DFT results

perovskite SrSnO3 ((001) film at 0% biaxial strain, space group Pnma) was studied in DD-PBE0 on r²SCAN+rVV10 geometries (remark: not checked against measurements), where its computed bandgap equals 4.14 eV.